hydrogen-terminated silicon (110) with one Si-H bond per top-layer atom, etch step (*Si)(*SiH)2Si• + SF4(g) → (*Si)(*SiH)2SiF + SF3(g) (the dangling bond taking F from SF4), A_cell = 1.25 nm² by RPBE//r2SCAN+rVV10 (remark: r2SCAN+rVV10 missed its lab check on barriers; semilocal DFT tends to lower or remove radicals' barriers) -> activation barrier (from the adsorbed state) 0.31 eV, transition-state energy (relative to the separated reactants) 0.55 eV, reverse barrier (from the adsorbed products) 2.21 eV, overall barrier (largest rise from any state to a later one, desorption included) 0.55 eV
layered hexagonal Zn0.67Mg0.33O, held flat, with La substituted on 4.17% of cation sites and 2.08% of cation sites left vacant for charge compensation, zero stress, one Zn29Mg16La2O48 special quasirandom structure (SQS) by HSE06 on r2SCAN+rVV10 geometries (remark: this method missed its lab check) -> calculated band gap (counting any defect levels) 3.23 eV
amorphous Si3N4 with 4.3 F and 4.3 NH per nm², reacted acetic acid (split into C2H3O2 (on Si) and H (on N)), coverage 0.86 per nm² by r2SCAN on r2SCAN+rVV10 geometries (remark: one small patch, and a learned potential made the glass; the surface is metastable, as it has a lower form; other products may be lower) -> shift of the vacuum level by the adsorbate (relative to the adsorbate-free surface) -0.20 eV
CH2 adsorbate on Ir(100) by rev-vdW-DF2 -> net Bader charge on the adsorbate -0.20 e, work function change on adsorption (one adsorbate per 1.19 nm²) -0.18 eV, highest harmonic wavenumber of the adsorbate 3037 cm-1